Simulation summary

[r2SCAN+rVV10] bilayer with ZrSSe on top of Mo0.25W0.75S2: binding energy = 15.9 meV/Å², spacing = 3.37 Å, interface dipole = 0.0802 eV
[r2SCAN+rVV10 with HSE06 band edges] Ca2Sn(100) [Pnma] on AlN(10-10) [P63mc]: valence offset (film less substrate) = 3.75 eV, conduction offset (film less substrate) = -1.51 eV